Calculated properties

Formula & System & Theory & Remark & Result \\
\hline
silicon dangling bond (three carbon neighbors) with added oxygen near the interface between SiO2 and the polar faces of 4H-SiC (model 3) & 0.7 Å into the 4H-SiC from interface 1, the Si face, (0001), of 4H-SiC against SiO2 & r2SCAN & one site in one model; the site was built around H, so may be tight; a lower structure may be missing; the passivant also bonds to other atoms; the defect moves or rebonds away from this site; not checked against measurements & binding energy (positive if bound) relative to a free O atom (charge +1 before and after) 3.53 eV \\
V_As + O near the Al2O3/In0.5Ga0.5As(001) interface with cation termination & 2.0 Å into the In0.5Ga0.5As from interface 1, the upper cation-terminated (001) face of In0.5Ga0.5As against Al2O3 & r2SCAN & one site in one model; includes a wider rearrangement of the stack; not checked against measurements & binding energy (positive if bound) relative to a free O atom (charge +1 before and after) 6.07 eV; binding energy (positive if bound) relative to a free O atom (charge 0 before and after) 5.70 eV; binding energy (positive if bound) relative to a free O atom (charge -1 before and after) 5.67 eV; binding energy (positive if bound) relative to a free O atom (Fermi level at the VBM of In0.5Ga0.5As) 6.07 eV; binding energy (positive if bound) relative to a free O atom (Fermi level at mid-gap of In0.5Ga0.5As) 6.07 eV; binding energy (positive if bound) relative to a free O atom (Fermi level at the CBM of In0.5Ga0.5As) 6.07 eV \\
a Ga dangling bond (backed by three N) with added O near the interface of Al2SiO5 on GaN(0001) & 0.8 Å into the GaN from interface 1, the Ga face, (0001), of GaN against Al2SiO5 & HISS & one site in one model; the site was built around H, so may be tight; a lower structure may be missing; the passivant also bonds to other atoms; not checked against measurements & binding energy (positive if bound) relative to a free O atom (charge +1 before and after) 1.86 eV; binding energy (positive if bound) relative to a free O atom (Fermi level at the VBM of GaN) 1.86 eV \\
Ga dangling bond (backed by three N) after O addition, near the interface of Si3N4 on the polar faces of GaN & 0.6 Å into the GaN from interface 1, the Ga face, (0001), of GaN against Si3N4 & r2SCAN & one site in one model; the site was built around H, so may be tight; a lower structure may be missing; the passivant also bonds to other atoms; not checked against measurements & binding energy (positive if bound) relative to a free O atom (Fermi level at the VBM of GaN) 3.73 eV; binding energy (positive if bound) relative to a free O atom (Fermi level at mid-gap of GaN) 6.10 eV \\
V_S–O pair near the amorphous SiO2/1L MoS2 heterointerface & 1.5 Å into the monolayer MoS2 from interface 1 & r²SCAN+rVV10 & one site in one model; a broken-symmetry spin state; not checked against measurements & binding energy (positive if bound) relative to a free O atom (Fermi level at the CBM of monolayer MoS2) 6.73 eV \\